First-principles data

We ran RPBE on an In DB (neighbors: 2 As, 1 O) near the HfO₂/InAs(001) interface (In-terminated InAs) (0.3 Å into the InAs from interface 1, the upper cation-terminated (001) face of InAs against HfO2, total charge 0, reaction: among the atoms of In• + HF, a step that breaks As-In and F-H and forms As-H) (remark: one path at one site in one model; a more direct path may be much lower; not checked against measurements) and found that its E_TS relative to neutral DB + HF(g) is 1.01 eV.